First-principles data

Formula	Case	Method	Remark	Result
HCHO adsorbed on Mo(110) precovered with 10.7 F per nm²	1.12 nm² cell	RPBE//rev-vdW-DF2	the same calculation in rev-vdW-DF2 missed its lab check on clean surfaces; the layer rearranges into a higher form than its reference, and a lower one may exist; the layer has a lower arrangement that the search missed	adsorption energy (negative if bound) -1.27 eV; change in adsorption energy from the clean surface (positive if weaker) 0.30 eV
BCl3 adsorbed on the α-quartz SiO2(0001) surface bearing 9.7 F atoms per nm²	undissociated, 0.70 molecules/nm²	rev-vdW-DF2//r²SCAN+rVV10	not checked against measurements	adsorption energy (negative if bound) -0.22 eV
HCOOH on CO/Ir(111) at a precoverage of 7.8 CO/nm²	A = 1.03 nm²	optB88-vdW//rev-vdW-DF2	the same calculation in rev-vdW-DF2 missed its lab check on clean surfaces	adsorption energy (negative if bound) -0.56 eV; change in adsorption energy from the clean surface (positive if weaker) 0.20 eV
H2 over fluorinated c-In2O3(111) (bixbyite, 3.4 F_br per nm²)	undissociated, 0.56 molecules/nm²	r²SCAN+rVV10	not checked against measurements	adsorption energy (negative if bound) -0.15 eV